Crystal & Symmetry & Case & Theory & Remark & Result \\
\hline
gaseous Co(SiH3)2(CO)3 & - & - & ωB97X-D3(BJ) & - & dipole moment 1.97 D \\
heavily Sb-doped 4H-SiC (P6_3mc) with 2.78% substitution on the C sublattice (1.3×10²¹ cm⁻³) & - & ordered neutral h-site dopants, 4 Si neighbors, undoped-host lattice (r2SCAN), site sym. 3m, w/o SOC & HSE06 on r²SCAN geometries & not checked against measurements; another form is close in energy, and other methods may prefer it; the valence band edge is ill-defined & calculated mean energy of the lowest impurity band in the gap (above the valence band edge) 0.09 eV; calculated bottom of the lowest impurity band in the gap (above the valence band edge) -0.11 eV; calculated top of the lowest impurity band in the gap (above the valence band edge) 0.69 eV; filling of the lowest impurity band in the gap 100 %; share on Sb of the lowest impurity band in the gap 30 %; share on Sb's neighbors of the lowest impurity band in the gap 12 % \\
amorphous SiO₂ with 4.1×10¹⁴ OH/cm² & - & reaction O-[C8H11O2Si]* + HfCl4 → O-HfCl3* + [C8H11O2Si]Cl at a full inhibitor layer of trimethoxy(phenyl)silane (bound by SiPh(OMe)3 + H* → SiC8H11O2* + CH4O; 2.1 per nm²), less one molecule per cell,, in-plane cell area 1.45 nm², pressure of the gas 10 Pa & transition-state theory on rev-vdW-DF2//r²SCAN+rVV10 & not checked against measurements; one patch of a glass that a learned potential made; the reference layer relaxed to a lower form; the slab has a lower form; with estimated vibrations & log10 of the net rate per site in s⁻¹, ignoring competing reactions (150 °C) -13.8; log10 of the net rate per site in s⁻¹, ignoring competing reactions (250 °C) -11.0; log10 of the net rate per site in s⁻¹, ignoring competing reactions (350 °C) -9.3 \\
ML BN/ML Al₂Se₃ vdW heterostructure (Al₂Se₃ in the polar α-In₂Se₃ phase) & - & √7×√7 on √3×√3 cells, rotated by 11°, the polar layer strained to fit, as the polar layer's dipole switches from away from BN to toward it & optB86b-vdW & not checked against measurements & change in energy 0.28 meV/Å²; change in the electrostatic potential step (vacuum above minus below) 3.377 V; change in the valence band offset (BN's edge minus the polar layer's) -1.683 eV; change in the mean electrostatic potential at BN's atoms relative to the polar layer's 1.673 V \\
Mo in place of one Al atom in the top plane of the Al/Rh-terminated RhAl(110) surface & - & - & BEEF-vdW on rescaled rev-vdW-DF2 geometries & the same calculation in rev-vdW-DF2 missed its lab check on pure metals & substitution energy (Mo taken from solid Mo, Al returned to solid Al) 2.94 eV; segregation energy (from the like site 4.3 Å deep, negative if this site is favored) -0.53 eV \\
isolated neutral Be–K atom pair & - & lowest-energy state found, with respect to the isolated atoms & scalar-relativistic r²SCAN & not checked against measurements & interaction energy (0.07 Å apart) 9809.0 eV; interaction energy (0.1 Å apart) 5827.4 eV; interaction energy (0.125 Å apart) 4112.9 eV; interaction energy (0.15 Å apart) 3059.1 eV; interaction energy (0.2 Å apart) 1871.1 eV; interaction energy (0.25 Å apart) 1227.8 eV \\
Si(OEt)4 adsorbed on fluorinated wurtzite ZnO(10-10), with 11.9 F per nm² & - & coverage 0.50 per nm², intact & r²SCAN+rVV10 & the surface is metastable, as it has a lower form; a bond of the surface opens & shortest bond from adsorbate O to surface Zn 2.00 Å; largest change in C-O bond length on adsorption 0.059 Å; largest change in Si-O bond length on adsorption 0.046 Å; largest change in C-C bond length on adsorption -0.010 Å \\
disilicon dinitride oxide (Si₂N₂O) & Cmc2₁, orthorhombic & diffusion of interstitial F, path: the lowest for long-range travel along one line, charge -1 & DFT-HSE06 & not checked against measurements & lowest principal value of the saddle's elastic dipole less the ground state's orientation average (positive if it expands the crystal) -8.0 eV; middle principal value of the saddle's elastic dipole less the ground state's orientation average (positive if it expands the crystal) 3.2 eV; highest principal value of the saddle's elastic dipole less the ground state's orientation average (positive if it expands the crystal) 11.0 eV \\
In₂O₃ in the amorphous phase & - & O atom (bonded to 4 In; 3.69 Å from the defect) at interstitial H (charge -1; as H on metal; nearest metals In at 1.9 Å, In at 1.9 Å, In at 2.7 Å, In at 2.7 Å and In at 3.4 Å) & HSE06 on r²SCAN geometries & such values missed their lab check; a learned potential made the glass; usually not the lowest form at this charge; includes a lasting rearrangement of the glass & quadrupole coupling C_Q of ¹⁷O 3.14 MHz \\
unsupported (101) nanosheet comprising 3 cationic layers of t-HfO₂ (P42/nmc) & - & indices in the a, b, c = 3.6, 3.6, 5.2 Å setting, adsorbate-free & r²SCAN+rVV10 & not checked against measurements & spacing between cation layers 1 and 2 (counted from the surface, mean of both faces) 2.873 Å \\
2H-MoSe2 (P63/mmc) with As on 2.08% of the Se sites (6.7×10²⁰ cm⁻³) & - & bulk layered crystal, periodic array of neutral dopants, at the undoped r2SCAN+rVV10 lattice & r²SCAN on r²SCAN+rVV10 geometries & not checked against measurements & change from spin-orbit coupling in the Fermi level's depth in the band (undoped host with as many holes in rigid bands) 0.000 eV \\
non-polar orthorhombic (Pbcn) HfO2 with Y on 12.5% of the cation sites, Ge on 6.25% of the cation sites and compensating vacancies on 3.12% of the O sites & - & stress-free, one quasi-random Hf26Y4Ge2O62 cell & r²SCAN+rVV10 & - & volume per cation site 36.43 Å³ \\
SiO2 on Si(001) (model 2) & - & Si atom (bonded to 5 O at 1.65 to 1.84 Å; 1.8 Å from the defect's centre; 2.3 Å into the amorphous SiO2 from the interface) at an O dangling bond (backed by one Si) (charge -1; 2.6 Å into the amorphous SiO2 from the interface) in a stack & HSE06 ΔSCF & atoms' shifts narrowly missed their lab check; one small model of the interface; the frozen core made Si's shifts 12% too large in test molecules; includes this model's interface dipole & core-level Si 2p binding-energy shift (relative to the mean line inside the Si without the defect) 2.63 eV \\
N_O + H near the a-Al₂O₃/bixbyite-In₂O₃(001) interface & - & 2.5 Å from interface 1, on the bixbyite In₂O₃ side & HISS & one site in one model; the passivant doesn't stay bonded at the defect; its depth differs with its charge; not checked against measurements & binding energy (positive if bound) relative to a free H atom (charge +1 before and after) 4.49 eV; binding energy (positive if bound) relative to a free H atom (Fermi level at mid-gap of bixbyite In2O3) 3.61 eV \\
interstitial Mo in amorphous Zr₂Al₂O₇ & - & cell average, taking the minimum-energy configuration from each cell & DD-PBE0 on r²SCAN geometries & not checked against measurements; a learned potential made the glass; an electronic state is unsure & transition level above valence band (+2/0) 4.51 eV \\
TiI₄ adsorbed on clean cubic TaN(100) (distorted) & - & molecular adsorption, coverage 0.65 nm⁻² & rev-vdW-DF2 & the same calculation in r2SCAN+rVV10 missed its lab check; distant slab atoms move, so it may depend on the cell's size; the thin slab distorts; the surface is metastable, as it has a lower form & adsorption energy (negative if bound) -4.80 eV \\
hydrogen-terminated Si(001)-2×1 surface, in-plane strain −3.0% (positive = tensile) & - & reaction Ge (second layer) + Si (top layer) → Ge (top layer) + Si (second layer) (direct exchange between the top two layers; the two bonded atoms swap places directly, with no adatom or vacancy to help), 2.22 nm² slab cell & HSE06-D3(BJ)//r²SCAN+rVV10 & not checked against measurements & activation barrier 3.41 eV; reverse barrier 3.33 eV \\
polar orthorhombic (Pca21) HfO2 with Al on 6.25% of the cation sites and compensating vacancies on 1.56% of the O sites & - & (111) film at +1% biaxial strain, one quasi-random Hf30Al2O63 cell & r²SCAN+rVV10 & - & mean Born effective charge of Al 3.34 e; mean Born effective charge of Hf 5.15 e; mean Born effective charge of O -2.56 e \\
bimolecular gas-phase addition step CH₃OH + MoO₂F₂ → MoO(CH₃O)(OH)F₂ & - & - & PBE0-D3(BJ)//ωB97X-D3(BJ) & not checked against measurements & reaction enthalpy at 298 K -48.7 kJ/mol \\
Si3H8 adsorbed on Si-terminated C54-TiSi2(111) precovered with 8.8 Br per nm² & - & 1.36 nm² cell & optB88-vdW//rev-vdW-DF2 & the same calculation in rev-vdW-DF2 missed its lab check on clean surfaces; the surface itself rearranges; the layer rearranges into a lower form than its reference; it may split as it lands; the search may have missed a lower arrangement of the layer; may include a further rebuilding of the surface; the layer is metastable & adsorption energy (negative if bound) -0.44 eV \\
Si(100)-(2×1), with one OH and one H on each dimer, and every OH on the same side of the row & - & surface O atom (bonded to Si, and to Al of the adsorbate; level with the adsorbate-free surface's top heavy atom; one of 2 alike) beside the adsorbed product of the step O-H* + O-AlCl2* → (O)2AlCl* + HCl (earlier: AlCl3 monomer binds at O-H and loses Cl as HCl), coverage 0.85 per nm² & r²SCAN+rVV10 & the product may have lower forms & bond length O-Si 1.66 Å; bond length O-Al (to the adsorbate) 1.69 Å \\
initially bare anatase TiO2(101), after replacing 3.4 O per nm² by 2 Br each & - & reaction O(surface) + Br2(g) → 2 Br(surface) + 1/2 O2(g), 1.16 nm² cell & r²SCAN+rVV10 & not checked against measurements & mean reaction energy (from zero up to this coverage) 0.51 eV \\
a stack of MoSe2, MoSe2 and WSe2 (bottom to top) in AbA BcB CaC stacking & - & sites lettered from the bottom, anions in capitals, strained to a common lattice & rev-vdW-DF2 & not checked against measurements & valence band maximum relative to the vacuum above -5.250 eV; conduction band minimum relative to the vacuum above -4.240 eV \\
substitutional OH at the S site in a freestanding GaS monolayer & - & - & DFT-HSE06 & such sites, shapes and spins missed their lab check & net spin moment (charge +1) 0.0 μB; net spin moment (charge 0) 1 μB; net spin moment (charge -1) 0.0 μB \\